Computed values

Calculations on the recoil ejection of F from the surface of bare MgO(100) modified by 2:1 F-for-O replacement (5.7/nm²) (F knocked outward at 0° to the surface normal, no atom higher, 3 F-Mg bonds to the substrate, 1.41 nm² supercell at 0 K) with r2SCAN molecular dynamics (remark: not checked against measurements; the fragment may still share charge with the slab where its flight was stopped) yield an estimated final outward KE of ejected F following a recoil of 10.26 eV of 0.43 eV. With rev-vdW-DF2, we obtain for solid Gd(C13H32N3Si2)(hmds)2 (C13H32N3Si2 has SMILES CC(C)N=C([N-]C(C)C)N([Si](C)(C)C)[Si](C)(C)C) (molecular crystal, space group P21/c, 4 formula units per primitive cell, hypothetical packing copied from the Ce analogue) a crystal density of 1.285 g/cm³ and a unit-cell length along the unique axis of 17.610 Å. With DFT-HSE06, we obtain for Co substituting for Li in ferroelectric TaLiO3 [R3c] (Δμ_i = 0 for all elements, relative to the elemental phases) (remark: a hybrid suits this metal reservoir poorly; not checked against measurements) an E_f(q = 0, E_F = E_VBM) of 2.77 eV. Calculations on the elementary step *SiFI2 → *SiI2 + *F on the Ni/Si-terminated (010) facet of NiSi in the cell setting with b < a < c with harmonic transition-state theory on RPBE//rev-vdW-DF2 (remark: further bonds break past the saddle) yield a log10 k_fwd (s⁻¹) at 200 °C of 5.4, a log10 k_fwd (s⁻¹) at 300 °C of 6.6, a log10 k_fwd (s⁻¹) at 400 °C of 7.5 and a log10 of the reverse rate constant in s⁻¹ at 300 °C, per site at unit coverages of 0.2. Calculations on a Ga atom (bonded to 6 O; 3.94 Å from the defect) at an O vacancy (charge +2; the missing O was bonded to 3 Ga; nearest metals Ga at 1.9 Å, Ga at 2.6 Å, Ga at 2.8 Å, Ga at 3.0 Å and Ga at 3.0 Å) in amorphous Ga-Zn mixed oxide with a molar Ga-to-Zn ratio of 5:1 with HSE06 on r2SCAN geometries (remark: such values missed their lab check; a learned potential made the glass; includes a lasting rearrangement of the glass) yield a ⁷¹Ga quadrupolar coupling constant C_Q of 15.3 MHz. With r2SCAN-D4//ωB97X-D3(BJ), we obtain for the gas-phase reaction Mo((CH3)3CN)2(N(CH3)2)2 + CH3OH ⟶ Mo((CH3)3CNH)((CH3)3CN)(N(CH3)2)2(CH3O), an addition (remark: not checked against measurements) an activation enthalpy at 298 K relative to the separated reactants on the singlet surface of 28.8 kJ mol⁻¹. With rev-vdW-DF2, we obtain for AlCl3(ads) → AlCl2(ads) + Cl(ads) on Al-terminated Al3Ti(110), CH3-precovered at 8.6 nm⁻² (surface cell area 1.4 nm²) (remark: this method missed its lab check on clean surfaces' barriers; the layer has a lower arrangement that the search missed; the barrier may be far too high, as the path may not begin at the reactant's lowest pose; the surface itself rearranges; counts from the reactant's rearranged layer; the top may be too high, as its layer is in a higher form than the reactant's; the layer is metastable; only an estimate, as no saddle converged) an apparent activation energy relative to the gas-phase reactant of 1.28 eV. Calculations on a C atom (bonded to 2 O and C) of intact adsorbed acetic acid on HfO2(001) (monoclinic, fluorinated, bridging F: 7.6 nm⁻²) (surface concentration Γ = 0.95 nm⁻²) with r2SCAN+rVV10 (remark: one of several forms of this termination; the surface is metastable, as it has a lower form) yield a smallest bonded C–O distance of 1.25 Å, a max. C-O bond distance of 1.29 Å, a C–C bond length of 1.49 Å and a z coordinate relative to the highest non-hydrogen atom of the slab without adsorbate of 1.9 Å.